formula; space group; functional; result; experiment
La3Sb2Te; Immm, orthorhombic; DFT (r2SCAN); "crystal density 6.24 g/cm³; energy relative to competing phases -16 meV/atom; cohesive energy 4.87 eV/atom; total density of states (TDOS) at EF 0.35 per eV per atom"; -
MnInO3; P63/mmc, hexagonal; DFT-PBE; "crystal density 6.09 g/cm³; energy relative to competing phases -2 meV/atom; cohesive energy 4.72 eV/atom; total density of states (TDOS) at EF 0.08 per eV per atom"; -
ZrTeI; R-3m, rhombohedral; r2SCAN+rVV10; "crystal density 6.14 g/cm³; energy relative to competing phases 71 meV/atom; cohesive energy 4.34 eV/atom; total density of states (TDOS) at EF 0.22 per eV per atom"; -
BaAl2O4; I-4, tetragonal; DFT (r2SCAN); "crystal density 3.80 g/cm³; cohesive energy 6.21 eV/atom"; BaAl2O4 (P63): density = 3.99 g/cm³